Relaxed structures from a DFT study of Ir on Cd's site in Mg3CdTe4 (P-43m)

They can include metastable forms and reference structures, such as a clean host or a free molecule. Learned potentials proposed many of the starting structures, and made any amorphous part.

A periodic cell (Cd11IrMg36Te48, charge -2, atomic moments summing to 0.7 μB), relaxed in r2SCAN+rVV10:
96
Lattice="6.4584 12.9167 6.4584 6.4584 6.4584 -12.9167 -6.4584 12.9167 -6.4584" pbc="T T T"
Te 1.343 20.701 -17.828
Te 4.808 14.544 -14.565
Te 1.614 17.697 -14.597
Te 4.784 20.968 -14.582
Te 4.771 27.426 -14.558
Cd -0.001 19.377 -12.998
Mg 3.201 16.139 -12.938
Cd 6.442 19.394 -12.902
Mg 3.21 22.588 -12.949
Mg 3.161 9.757 -12.838
Te 4.821 11.331 -11.263
Te 1.61 14.542 -11.307
Te 4.794 17.737 -11.276
Te -1.617 17.759 -11.319
Te 1.62 20.992 -11.301
Te 4.81 24.173 -11.294
Te 8.107 14.552 -11.244
Te 8.092 20.984 -11.227
Te 8.113 27.391 -11.239
Mg 6.448 9.605 -9.792
Mg 6.381 29.107 -9.825
Mg 3.193 12.936 -9.682
Mg 0.051 16.21 -9.71
Mg 6.45 16.153 -9.675
Mg 3.219 19.395 -9.66
Mg 0.007 22.591 -9.681
Mg 6.435 22.594 -9.663
Mg 3.215 25.81 -9.683
Mg 9.73 19.382 -9.583
Mg -3.613 13.201 -9.346
Te 4.849 27.455 -8.152
Te 4.78 8.074 -8.146
Te 8.055 11.226 -8.149
Te 1.617 11.262 -8.11
Te -1.514 14.583 -8.13
Te 4.8 14.557 -8.084
Te 8.072 17.72 -8.056
Te 1.642 24.163 -8.072
Te 1.629 17.79 -8.043
Te 4.788 21.034 -8.042
Te 8.018 24.216 -8.045
Te 11.2 21.045 -7.922
Ir -5.773 13.605 -7.479
Mg -3.838 15.527 -6.932
Mg 3.28 29.104 -6.568
Mg 3.212 9.653 -6.487
Cd 0.005 12.907 -6.461
Cd 6.449 12.874 -6.497
Mg -3.161 9.615 -6.363
Mg 3.211 16.151 -6.438
Mg 9.722 16.16 -6.374
Cd 6.464 19.391 -6.433
Cd 6.311 25.783 -6.371
Cd -0.112 19.279 -6.308
Mg 3.222 22.626 -6.338
Te -1.831 17.525 -4.97
Te 11.38 17.828 -5.004
Te 1.627 8.07 -4.838
Te -1.584 11.27 -4.789
Te 4.808 11.251 -4.832
Te 1.626 14.549 -4.801
Te 8.061 14.503 -4.83
Te 4.816 17.74 -4.803
Te 1.583 20.984 -4.759
Te 8.038 21.04 -4.767
Te 4.636 24.318 -4.65
Mg 9.741 19.284 -3.365
Mg -3.298 12.903 -3.316
Mg -0.094 16.177 -3.283
Mg -3.179 19.265 -3.295
Mg 3.29 6.502 -3.246
Mg 0.041 9.664 -3.201
Mg 3.223 12.904 -3.225
Mg 6.455 16.119 -3.221
Mg 3.196 19.345 -3.18
Mg 6.335 22.635 -3.224
Mg 0.013 22.637 -3.11
Mg 0.296 2.848 -2.895
Te 1.669 4.942 -1.659
Te 8.087 17.762 -1.684
Te 4.858 8.1 -1.586
Te 1.651 11.277 -1.591
Te 4.793 14.547 -1.621
Te 1.61 17.668 -1.612
Te 4.833 20.935 -1.58
Te 1.665 24.118 -1.439
Cd 0.003 6.485 0.004
Cd 6.446 12.902 -0.006
Cd -0.003 19.38 -0.01
Mg 3.258 9.691 0.055
Mg 3.261 16.16 0.093
Cd 6.408 19.234 0.09
Te 8.142 14.59 1.461
Te 4.846 11.299 1.699
Te 4.946 17.555 1.805
Mg 3.267 19.258 3.234

A periodic cell (Cd11IrMg36Te48, atomic moments summing to 2.1 μB), relaxed in r2SCAN+rVV10:
96
Lattice="6.4584 12.9167 6.4584 6.4584 6.4584 -12.9167 -6.4584 12.9167 -6.4584" pbc="T T T"
Ir 0 19.371 -19.365
Te 1.535 20.909 -17.834
Mg 0.001 16.175 -16.172
Mg 3.199 19.369 -16.169
Mg 3.23 12.911 -16.137
Mg 3.23 25.832 -16.141
Te 4.806 21.004 -14.565
Te 4.819 14.556 -14.548
Te 1.629 17.742 -14.544
Te 4.821 27.466 -14.547
Mg 3.259 9.655 -12.905
Cd -0.004 12.918 -12.913
Cd 6.46 12.925 -12.912
Mg 3.226 16.149 -12.912
Cd -0.003 19.375 -12.908
Cd 6.459 19.381 -12.912
Mg 3.225 22.599 -12.917
Cd 6.458 25.832 -12.912
Te 4.829 11.283 -11.282
Te 1.633 14.553 -11.274
Te 8.097 14.555 -11.273
Te -1.639 17.741 -11.274
Te 4.822 17.743 -11.275
Te 1.633 21.01 -11.275
Te 8.11 21.003 -11.257
Te 4.824 24.191 -11.281
Te 8.094 27.462 -11.273
Mg 3.255 6.463 -9.713
Mg -0.006 9.69 -9.679
Mg 6.455 9.656 -9.714
Mg 3.233 12.913 -9.686
Mg -0.006 16.145 -9.678
Mg 6.462 16.15 -9.682
Mg 3.225 19.375 -9.678
Mg 9.718 19.371 -9.651
Mg 6.459 22.6 -9.678
Mg 3.234 25.834 -9.688
Mg -3.263 12.919 -9.65
Te 4.824 8.091 -8.089
Te 1.638 11.281 -8.089
Te 8.09 11.261 -8.111
Te -1.637 14.547 -8.086
Te 4.824 14.555 -8.091
Te 1.627 17.745 -8.079
Te 8.091 17.744 -8.084
Te 4.815 21.014 -8.083
Te 1.636 24.204 -8.091
Te 8.107 24.177 -8.076
Te 4.827 27.485 -8.107
Te 11.381 20.905 -7.984
Mg 3.228 3.23 -6.453
Cd -0.003 6.457 -6.454
Mg 3.233 9.686 -6.455
Cd 0.004 12.916 -6.456
Cd 6.473 12.919 -6.465
Mg -3.261 16.114 -6.455
Mg 3.229 16.147 -6.452
Mg 9.718 16.177 -6.458
Cd 6.454 19.377 -6.453
Mg -3.261 9.717 -6.445
Cd -0.01 19.378 -6.438
Mg 3.22 22.607 -6.445
Te 11.377 17.839 -4.916
Te 1.637 8.092 -4.817
Te -1.631 11.285 -4.82
Te 4.833 11.286 -4.826
Te 1.637 14.55 -4.819
Te 8.116 14.566 -4.829
Te -1.656 17.72 -4.822
Te 4.819 17.746 -4.815
Te 1.623 21.026 -4.792
Te 8.085 21.012 -4.817
Te 4.802 24.209 -4.801
Mg 0.001 3.194 -3.19
Mg 3.225 6.454 -3.218
Mg 0 9.689 -3.225
Mg 6.458 9.688 -3.223
Mg 3.234 12.915 -3.227
Mg -0.005 16.14 -3.228
Mg 6.464 16.148 -3.232
Mg 3.221 19.375 -3.216
Mg -0.005 22.637 -3.189
Te 1.63 4.821 -1.625
Te 4.821 8.095 -1.628
Te 1.639 11.283 -1.63
Te 4.827 14.555 -1.637
Te 1.629 17.729 -1.626
Te 8.108 17.747 -1.648
Te 4.8 21.025 -1.62
Te 1.534 24.297 -1.527
Mg 3.233 9.692 0.012
Cd 6.459 12.921 0.002
Mg 3.233 16.141 0.01
Te 4.83 11.288 1.64
Te 8.092 14.55 1.639
Te 4.834 17.719 1.659

A periodic cell (Cd11IrMg36Te48, charge +2, atomic moments summing to 0.7 μB), relaxed in r2SCAN+rVV10:
96
Lattice="6.4584 12.9167 6.4584 6.4584 6.4584 -12.9167 -6.4584 12.9167 -6.4584" pbc="T T T"
Mg 0.07 16.156 -16.17
Mg 3.253 12.893 -16.11
Te 1.623 17.754 -14.551
Te 4.819 27.443 -14.528
Cd -0.04 12.966 -12.906
Cd 6.469 12.982 -12.902
Mg -3.217 16.154 -12.903
Mg 3.234 16.153 -12.912
Cd 0.003 19.381 -12.887
Cd 6.459 19.383 -12.907
Mg 3.21 22.582 -12.931
Cd 6.454 25.779 -12.905
Mg 3.123 9.78 -12.81
Te 4.832 11.318 -11.294
Te 1.632 14.561 -11.283
Te 8.112 14.58 -11.259
Te -1.633 17.741 -11.269
Te 4.81 17.761 -11.283
Te 1.626 21.017 -11.273
Te 4.797 24.176 -11.289
Te 8.094 27.419 -11.27
Te 8.1 21.027 -11.245
Mg 3.201 6.548 -9.698
Mg 6.386 9.668 -9.727
Mg 3.228 12.946 -9.672
Mg 9.67 12.901 -9.698
Mg 0.024 16.174 -9.682
Mg 6.436 16.158 -9.704
Mg 3.206 19.376 -9.68
Mg 9.652 19.364 -9.661
Mg 0.006 22.616 -9.675
Mg 6.423 22.6 -9.675
Mg 3.228 25.832 -9.699
Mg -0.03 9.716 -9.645
Mg -3.226 12.96 -9.644
Te 8.076 11.224 -8.154
Te 4.832 8.08 -8.096
Te 1.659 11.279 -8.098
Te -1.59 14.534 -8.08
Te 4.832 14.568 -8.088
Te 1.622 17.764 -8.051
Te 8.047 17.776 -8.081
Te 4.769 21.035 -8.083
Te 1.635 24.222 -8.085
Te 8.055 24.208 -8.08
Te 4.818 27.521 -8.146
Te 11.334 20.94 -7.866
Cd 6.471 12.91 -6.491
Mg 9.648 16.148 -6.548
Mg -3.19 16.152 -6.537
Cd 6.373 19.388 -6.461
Cd 0.042 6.426 -6.429
Mg 3.247 9.702 -6.446
Cd 0.077 12.928 -6.443
Mg 3.228 16.153 -6.45
Cd -0.013 19.397 -6.419
Mg 3.188 22.616 -6.434
Mg -3.127 9.602 -6.325
Te -4.962 14.334 -5.007
Te 11.446 17.931 -5.011
Te 1.662 8.085 -4.817
Te -1.554 11.276 -4.814
Te 4.852 11.297 -4.828
Te 1.665 14.556 -4.798
Te 8.125 14.581 -4.847
Te -1.665 17.697 -4.812
Te 4.8 17.749 -4.802
Te 8.026 21.018 -4.821
Te 4.778 24.219 -4.788
Te 1.607 21.054 -4.741
Mg 0.068 3.226 -3.184
Mg 3.261 6.474 -3.212
Mg 0.064 9.677 -3.186
Mg -3.186 12.824 -3.229
Mg 3.256 12.916 -3.215
Mg 0.006 16.125 -3.222
Mg 6.454 16.151 -3.244
Mg 3.207 19.367 -3.202
Mg -0.062 22.624 -3.171
Te -1.665 14.538 -1.666
Te 8.135 17.736 -1.675
Te 1.635 4.848 -1.599
Te -1.633 8.111 -1.639
Te 4.832 8.115 -1.602
Te 1.663 11.302 -1.6
Te 4.838 14.571 -1.628
Te 1.635 17.714 -1.617
Te 4.827 20.985 -1.605
Te 1.582 24.281 -1.364
Mg 3.252 9.716 0.036
Cd 6.456 12.93 -0.008
Mg 3.243 16.137 0.022
Te 4.843 11.333 1.69
Te 8.092 14.54 1.662
Te 4.856 17.693 1.688
Ir 6.45 12.929 6.38

A periodic cell (Cd11IrMg36Te48, charge -2, atomic moments summing to 0.7 μB), relaxed in r2SCAN+rVV10:
96
Lattice="6.4584 12.9167 6.4584 6.4584 6.4584 -12.9167 -6.4584 12.9167 -6.4584" pbc="T T T"
Te 1.472 20.6 -17.842
Mg 0.389 16.663 -16.73
Mg 3.225 19.393 -16.089
Mg 3.218 25.783 -16.103
Te 4.83 14.486 -14.487
Te 1.681 17.731 -14.469
Te 4.83 21.03 -14.484
Te 4.799 27.458 -14.523
Cd 6.452 12.811 -12.867
Mg 3.213 16.081 -12.868
Cd -0.017 19.327 -12.881
Cd 6.458 19.37 -12.862
Mg 3.195 22.604 -12.875
Cd 6.442 25.823 -12.881
Ir 6.908 31.223 -12.44
Te 1.612 14.478 -11.256
Te -1.651 17.687 -11.256
Te 4.806 17.712 -11.25
Te 4.812 11.176 -11.245
Te 8.077 14.506 -11.249
Te 1.61 20.992 -11.236
Te 8.101 21 -11.237
Te 4.784 24.199 -11.239
Te 8.145 27.288 -11.203
Mg 6.49 9.464 -9.781
Mg -3.168 12.987 -9.772
Mg 3.217 12.837 -9.671
Mg 0.008 16.107 -9.666
Mg 6.444 16.117 -9.657
Mg 3.222 19.36 -9.65
Mg 6.451 22.607 -9.663
Mg 3.129 6.551 -9.58
Mg 9.761 19.444 -9.574
Mg -0.011 22.598 -9.634
Mg 9.729 25.707 -9.613
Mg 3.292 25.932 -9.614
Te 4.979 27.666 -8.275
Te 1.605 11.228 -8.06
Te 8.038 11.191 -8.127
Te -1.627 14.539 -8.054
Te 4.793 14.517 -8.07
Te 1.619 17.72 -8.059
Te 8.067 17.74 -8.096
Te 4.806 21.002 -8.064
Te 1.641 24.229 -8.087
Te 4.814 8.1 -8.005
Te 8.089 24.135 -8.021
Te 11.438 20.806 -7.904
Cd 6.378 25.917 -6.593
Mg 3.278 29.042 -6.572
Cd 6.465 12.877 -6.455
Mg 9.747 22.455 -6.509
Mg 3.195 9.668 -6.379
Cd -0.035 12.855 -6.429
Mg -3.389 15.916 -6.37
Mg 3.22 16.136 -6.41
Mg 9.688 16.184 -6.43
Cd -0.059 19.313 -6.402
Cd 6.471 19.371 -6.414
Mg 3.184 22.593 -6.433
Mg -3.833 10.19 -6.062
Te 4.835 24.222 -4.888
Te 1.604 8.03 -4.784
Te 4.813 11.277 -4.779
Te 1.612 14.527 -4.799
Te 8.076 14.542 -4.82
Te -1.73 17.636 -4.823
Te 4.781 17.772 -4.775
Te 11.072 17.889 -4.783
Te 1.582 20.981 -4.801
Te 8.016 21.064 -4.768
Te -1.613 11.271 -4.716
Mg 3.192 6.378 -3.19
Mg -0.009 9.627 -3.179
Mg 3.215 12.918 -3.182
Mg -0.015 16.14 -3.207
Mg 6.45 16.162 -3.222
Mg -0.033 22.633 -3.194
Mg 6.316 22.582 -3.159
Mg 3.252 19.471 -3.121
Te 1.631 24.333 -1.824
Te 1.621 4.722 -1.59
Te 4.793 8.054 -1.611
Te 1.616 11.264 -1.6
Te 4.814 14.559 -1.612
Te 1.626 17.74 -1.63
Te 8.01 17.779 -1.584
Te 4.614 21.208 -1.453
Mg 3.205 9.663 0.033
Cd 6.458 12.92 0.046
Mg 3.214 16.159 0.036
Cd 6.297 19.467 -0.042
Te 4.775 11.289 1.641
Te 8.117 14.61 1.585
Te 4.87 17.68 1.667
Mg 6.383 15.995 3.322

A periodic cell (Cd5IrMg18Te24, charge -2, atomic moments summing to 0.8 μB), relaxed in r2SCAN+rVV10:
48
Lattice="6.4584 -6.4584 6.4584 6.4584 -6.4584 -6.4584 6.4584 12.9167 0" pbc="T T T"
Te 11.453 5.004 -5.001
Te 7.978 -4.834 -4.813
Te 11.263 -1.626 -4.837
Te 8.096 1.659 -4.827
Mg 9.591 -6.424 -3.281
Mg 12.878 3.334 -3.327
Mg 9.781 6.416 -3.321
Mg 6.43 -3.23 -3.224
Mg 12.874 -3.223 -3.209
Mg 9.676 0.012 -3.219
Mg 6.438 3.22 -3.205
Te 11.293 1.669 -1.658
Te 8.109 4.842 -1.663
Te 11.244 -4.841 -1.624
Te 14.556 -1.656 -1.638
Te 8.069 -1.607 -1.604
Te 4.78 1.63 -1.609
Te 14.556 4.797 -1.625
Te 11.247 8.097 -1.611
Te 7.973 11.292 -1.552
Te 17.876 1.455 -1.428
Mg 16.206 3.155 -0.055
Cd 12.886 -6.479 0.031
Mg 9.644 -3.248 0.024
Ir 0.233 0.031 0.02
Cd 6.402 -0.008 0.05
Cd 12.94 0.012 -0.022
Mg 9.689 3.249 0.001
Cd 12.91 6.447 -0.019
Cd 6.491 6.491 0.017
Mg 9.623 9.738 -0.022
Mg 16.229 -3.143 0.07
Mg 3.137 3.172 0.071
Te 11.271 -1.627 1.63
Te 8.079 1.649 1.647
Te 14.553 1.626 1.634
Te 11.221 -8.08 1.667
Te 8.056 -4.83 1.674
Te 4.797 -1.658 1.687
Te 11.267 4.828 1.657
Te 8.119 8.093 1.687
Mg 9.582 -6.525 3.323
Mg 6.351 -3.329 3.339
Mg 9.663 -0.01 3.254
Mg 12.944 3.239 3.251
Mg 9.761 6.524 3.331
Te 8.062 -1.654 4.829
Te 11.262 1.631 4.831

A periodic cell (Cd5IrMg18Te24, charge -2, atomic moments summing to 0.7 μB), relaxed in r2SCAN+rVV10:
48
Lattice="6.4584 -6.4584 6.4584 6.4584 -6.4584 -6.4584 6.4584 12.9167 0" pbc="T T T"
Ir 6.542 -6.416 -6.37
Te 11.392 4.904 -5.002
Te 8.014 -4.826 -4.896
Te 11.3 -1.601 -4.818
Te 8.066 1.61 -4.816
Mg 9.587 -6.438 -3.332
Mg 6.447 -3.261 -3.287
Mg 12.895 3.298 -3.337
Mg 9.779 6.397 -3.348
Mg 12.887 -3.231 -3.2
Mg 9.679 0.002 -3.199
Mg 6.45 3.218 -3.203
Te 8.125 4.834 -1.657
Te 11.275 8.069 -1.657
Te 11.233 -4.858 -1.646
Te 14.55 -1.661 -1.613
Te 8.063 -1.642 -1.619
Te 4.795 1.643 -1.607
Te 11.3 1.665 -1.644
Te 14.542 4.814 -1.648
Te 17.841 1.504 -1.407
Te 7.962 11.348 -1.442
Mg 9.66 9.703 -0.064
Cd 12.849 -6.503 0.027
Mg 9.641 -3.273 0.018
Cd 6.413 -0.017 0.03
Cd 12.935 0.018 0.008
Mg 16.164 3.183 -0.042
Mg 9.711 3.258 0.022
Cd 12.91 6.446 -0.01
Cd 6.517 6.5 0.015
Mg 16.183 -3.224 0.059
Mg 3.189 3.23 0.063
Te 11.269 -1.651 1.626
Te 8.082 1.646 1.637
Te 11.189 -8.082 1.688
Te 8.053 -4.839 1.692
Te 4.811 -1.677 1.663
Te 14.542 1.644 1.663
Te 11.293 4.828 1.692
Te 8.163 8.078 1.682
Mg 9.669 -0.014 3.235
Mg 12.98 3.275 3.327
Mg 9.569 -6.524 3.366
Mg 6.355 -3.316 3.351
Mg 9.769 6.507 3.363
Te 8.069 -1.638 4.829
Te 11.272 1.612 4.823

A periodic cell (Cd5IrMg18Te24, charge +3), relaxed in HSE06 with forces of up to 0.16 eV/Å left:
48
Lattice="6.4584 -6.4584 6.4584 6.4584 -6.4584 -6.4584 6.4584 12.9167 0" pbc="T T T"
Ir 12.903 6.459 -6.444
Te 7.904 -5.008 -5.012
Te 11.447 4.996 -5.011
Te 11.255 -1.691 -4.842
Te 8.103 1.67 -4.842
Mg 9.677 -0.012 -3.291
Mg 9.752 -6.581 -3.199
Mg 6.332 -3.173 -3.205
Mg 13.002 3.152 -3.21
Mg 9.607 6.556 -3.203
Te 11.224 -4.82 -1.689
Te 8.106 -1.69 -1.715
Te 11.249 1.659 -1.708
Te 8.135 4.796 -1.687
Te 14.48 -1.609 -1.615
Te 4.882 1.586 -1.615
Te 14.557 4.79 -1.643
Te 11.251 8.101 -1.633
Te 17.902 1.448 -1.447
Te 7.901 11.468 -1.437
Mg 16.068 -3.284 -0.136
Mg 3.298 3.271 -0.146
Cd 12.881 -6.372 -0.013
Mg 9.687 -3.218 -0.016
Cd 6.55 -0.056 -0.011
Cd 12.816 0.03 -0.006
Mg 9.672 3.194 -0.014
Cd 6.483 6.351 -0.009
Cd 12.908 6.443 -0.014
Mg 16.09 3.269 0.107
Mg 9.715 9.626 0.107
Te 11.24 -8.039 1.642
Te 8.073 -4.838 1.595
Te 4.864 -1.685 1.641
Te 11.254 -1.634 1.633
Te 8.105 1.61 1.634
Te 14.485 1.668 1.65
Te 11.28 4.819 1.601
Te 8.11 8.026 1.647
Mg 9.703 -6.33 3.21
Mg 6.58 -3.211 3.209
Mg 12.902 -3.219 3.201
Mg 9.682 -0.01 3.236
Mg 6.457 3.198 3.2
Mg 12.774 3.197 3.223
Mg 9.651 6.316 3.212
Te 8.05 -1.605 4.864
Te 11.308 1.583 4.873

A periodic cell (Cd5IrMg18Te24, charge +2, net moment 1 μB), relaxed in HSE06:
48
Lattice="6.4584 -6.4584 6.4584 6.4584 -6.4584 -6.4584 6.4584 12.9167 0" pbc="T T T"
Te 7.937 -5.051 -5.042
Te 11.422 5.06 -5.038
Te 11.259 -1.672 -4.84
Te 8.109 1.675 -4.839
Mg 9.726 -6.558 -3.255
Mg 6.398 -3.242 -3.285
Mg 9.685 0.002 -3.261
Mg 12.969 3.243 -3.287
Mg 9.641 6.564 -3.251
Te 4.84 -4.831 -1.652
Te 11.217 -4.834 -1.683
Te 8.104 -1.707 -1.717
Te 11.269 1.706 -1.715
Te 8.154 4.833 -1.683
Te 14.534 4.83 -1.658
Te 14.468 -1.61 -1.612
Te 4.906 1.609 -1.606
Te 1.617 -1.537 -1.381
Te 17.757 1.539 -1.369
Mg 16.093 -3.236 -0.099
Mg 3.278 3.237 -0.101
Cd 6.459 -6.461 0.013
Cd 12.884 -6.391 -0.008
Mg 9.674 -3.238 0.006
Cd 6.546 -0.069 -0.005
Cd 12.829 0.063 -0.008
Mg 9.698 3.238 0.005
Cd 6.492 6.39 -0.006
Mg 3.339 -3.32 0.111
Mg 16.032 3.322 0.116
Te 11.261 -1.623 1.625
Te 8.11 1.626 1.625
Te 11.252 -8.044 1.654
Te 8.083 -4.849 1.662
Te 4.912 -1.704 1.681
Te 14.455 1.704 1.68
Te 11.287 4.852 1.663
Te 8.12 8.05 1.655
Mg 12.923 -3.2 3.209
Mg 9.686 0.002 3.233
Mg 6.445 3.201 3.208
Mg 9.721 -6.379 3.272
Mg 6.534 -3.274 3.316
Mg 12.835 3.272 3.314
Mg 9.655 6.385 3.274
Te 8.075 -1.608 4.869
Te 11.297 1.608 4.874
Ir 12.915 6.454 6.348

A periodic cell (Cd5IrMg18Te24, charge +1, net moment 2 μB), relaxed in HSE06:
48
Lattice="6.4584 -6.4584 6.4584 6.4584 -6.4584 -6.4584 6.4584 12.9167 0" pbc="T T T"
Ir 6.457 -6.457 -6.431
Te 8.028 -4.893 -5.079
Te 11.336 4.901 -5.082
Te 11.301 -1.625 -4.829
Te 8.067 1.629 -4.828
Mg 9.669 -6.504 -3.329
Mg 6.441 -3.252 -3.321
Mg 12.929 3.254 -3.327
Mg 9.701 6.506 -3.326
Mg 9.685 0.003 -3.244
Te 11.211 -4.85 -1.691
Te 4.848 -4.839 -1.687
Te 8.109 -1.707 -1.697
Te 11.265 1.709 -1.698
Te 8.158 4.85 -1.692
Te 14.527 4.835 -1.692
Te 14.48 -1.622 -1.615
Te 4.893 1.623 -1.609
Te 1.557 -1.559 -1.353
Te 17.812 1.56 -1.345
Mg 16.064 -3.291 -0.083
Mg 3.307 3.292 -0.081
Cd 6.46 -6.462 0.006
Cd 12.851 -6.436 -0.003
Mg 9.675 -3.262 0.01
Cd 6.518 -0.073 -0.006
Cd 12.854 0.07 -0.01
Mg 9.696 3.263 0.009
Cd 6.523 6.435 -0.001
Mg 3.308 -3.306 0.057
Mg 16.064 3.307 0.063
Te 11.27 -1.633 1.612
Te 8.098 1.638 1.613
Te 11.215 -8.045 1.685
Te 8.084 -4.853 1.679
Te 4.89 -1.708 1.674
Te 14.479 1.707 1.673
Te 11.288 4.852 1.679
Te 8.157 8.05 1.684
Mg 12.925 -3.2 3.217
Mg 9.684 0.002 3.206
Mg 6.44 3.203 3.217
Mg 9.657 -6.424 3.349
Mg 6.501 -3.283 3.337
Mg 12.87 3.281 3.337
Mg 9.718 6.426 3.347
Te 8.082 -1.593 4.846
Te 11.29 1.592 4.849

A periodic cell (Cd5IrMg18Te24, net moment 3 μB), relaxed in HSE06:
48
Lattice="6.4584 -6.4584 6.4584 6.4584 -6.4584 -6.4584 6.4584 12.9167 0" pbc="T T T"
Ir 12.914 6.459 -6.453
Te 8 -4.921 -4.914
Te 11.368 4.923 -4.913
Te 11.271 -1.652 -4.836
Te 8.098 1.653 -4.837
Mg 9.658 -6.478 -3.26
Mg 6.447 -3.258 -3.262
Mg 12.922 3.258 -3.263
Mg 9.713 6.482 -3.26
Mg 9.685 0.002 -3.248
Te 11.254 -4.834 -1.66
Te 8.094 -1.657 -1.667
Te 11.278 1.657 -1.664
Te 8.119 4.834 -1.663
Te 4.809 -4.804 -1.625
Te 14.535 -1.628 -1.628
Te 4.838 1.627 -1.626
Te 14.562 4.805 -1.628
Te 1.542 -1.542 -1.53
Te 17.827 1.545 -1.53
Mg 9.709 -9.709 0.013
Cd 6.458 -6.459 -0.008
Cd 12.894 -6.448 0.001
Mg 9.686 -3.232 -0.005
Mg 16.166 -3.199 -0.004
Cd 6.469 -0.035 -0.004
Cd 12.906 0.032 -0.004
Mg 3.205 3.199 -0.004
Mg 9.686 3.233 -0.005
Cd 6.479 6.444 0.001
Mg 9.661 9.711 0.013
Te 8.093 -4.828 1.633
Te 11.279 -1.625 1.626
Te 8.092 1.627 1.627
Te 11.278 4.83 1.632
Te 11.261 -8.078 1.655
Te 4.838 -1.661 1.657
Te 14.532 1.664 1.657
Te 8.109 8.08 1.653
Mg 12.916 -3.222 3.225
Mg 9.686 0.002 3.236
Mg 6.453 3.223 3.225
Mg 9.658 -6.452 3.268
Mg 6.467 -3.264 3.266
Mg 12.903 3.266 3.267
Mg 9.712 6.455 3.266
Te 8.085 -1.629 4.837
Te 11.287 1.629 4.838

A periodic cell (Cd5IrMg18Te24, charge -1, net moment 2 μB), relaxed in HSE06:
48
Lattice="6.4584 -6.4584 6.4584 6.4584 -6.4584 -6.4584 6.4584 12.9167 0" pbc="T T T"
Te 7.916 -4.995 -5.019
Te 11.451 4.999 -5.019
Te 11.27 -1.651 -4.833
Te 8.095 1.653 -4.832
Mg 9.597 -6.438 -3.335
Mg 6.478 -3.31 -3.333
Mg 12.889 3.314 -3.334
Mg 9.77 6.443 -3.335
Mg 12.903 -3.237 -3.22
Mg 9.685 0.003 -3.232
Mg 6.464 3.241 -3.221
Te 4.842 -4.841 -1.651
Te 11.226 -4.844 -1.669
Te 8.083 -1.678 -1.674
Te 11.288 1.681 -1.673
Te 8.144 4.845 -1.67
Te 14.532 4.838 -1.653
Te 14.536 -1.65 -1.61
Te 4.835 1.652 -1.608
Te 1.678 -1.673 -1.49
Te 17.708 1.66 -1.476
Mg 9.631 -9.632 0.044
Cd 6.459 -6.46 0.005
Cd 12.881 -6.452 -0.005
Mg 9.658 -3.256 0.017
Cd 6.458 -0.041 -0.012
Cd 12.915 0.041 -0.013
Mg 9.711 3.258 0.016
Cd 6.491 6.45 -0.002
Mg 9.745 9.627 0.048
Mg 16.21 -3.162 0.056
Mg 3.158 3.164 0.055
Te 11.275 -1.628 1.621
Te 8.094 1.633 1.623
Te 11.259 -8.055 1.676
Te 8.077 -4.839 1.693
Te 4.856 -1.655 1.676
Te 14.512 1.66 1.674
Te 11.29 4.844 1.691
Te 8.11 8.057 1.679
Mg 9.685 0.003 3.242
Mg 9.648 -6.482 3.333
Mg 6.423 -3.277 3.335
Mg 12.941 3.278 3.332
Mg 9.726 6.489 3.338
Te 8.098 -1.627 4.849
Te 11.274 1.629 4.854
Ir 12.925 6.447 6.155

A periodic cell (Cd5IrMg18Te24, charge -2, net moment 1 μB), relaxed in HSE06:
48
Lattice="6.4584 -6.4584 6.4584 6.4584 -6.4584 -6.4584 6.4584 12.9167 0" pbc="T T T"
Te 7.809 -5.101 -4.893
Te 11.365 4.916 -4.941
Mg 9.67 -6.514 -3.361
Mg 6.407 -3.231 -3.36
Mg 9.727 -0.044 -3.319
Mg 12.838 3.283 -3.316
Mg 9.764 6.404 -3.303
Mg 6.521 3.268 -3.221
Te 11.274 -4.844 -1.728
Te 8.079 -1.64 -1.715
Te 11.278 1.627 -1.657
Te 14.551 4.788 -1.662
Te 4.8 -4.8 -1.649
Te 14.546 -1.654 -1.641
Te 4.967 1.661 -1.594
Te 8.126 4.877 -1.609
Te 11.233 -11.218 -1.436
Te 1.713 -1.668 -1.411
Mg 2.653 2.659 -0.425
Cd 6.461 -6.456 -0.087
Mg 9.743 -3.182 -0.112
Cd 12.963 0.047 -0.011
Mg 9.724 3.255 0.003
Mg 9.692 -9.544 0.141
Cd 12.801 -6.472 0.05
Mg 16.188 -3.177 0.076
Cd 6.45 -0.117 0.062
Cd 6.396 6.387 0.097
Mg 3.352 -3.247 0.169
Te 8.137 -4.78 1.466
Te 4.669 4.676 1.499
Te 14.537 -4.823 1.613
Te 11.308 -1.616 1.619
Te 8.113 1.65 1.612
Te 14.537 1.676 1.694
Te 11.331 4.862 1.676
Te 8.098 8.043 1.694
Te 11.145 -7.9 1.815
Te 5.012 -1.771 1.821
Mg 6.408 3.286 3.142
Mg 9.742 0.065 3.229
Mg 9.761 6.499 3.335
Mg 12.98 3.325 3.351
Mg 9.333 -6.126 3.587
Mg 6.782 -3.578 3.581
Te 8.126 -1.489 4.849
Te 11.32 1.664 4.868
Ir 7.175 -5.733 5.44
